Calculated properties

r2SCAN+rVV10 run on Al1 Li1 S2 (space group No. 92) finished: energy of formation = -1.44 eV/atom
r2SCAN+U run on H1 Mn1 O4 P1 (space group No. 15) finished: energy of formation = -2.16 eV/atom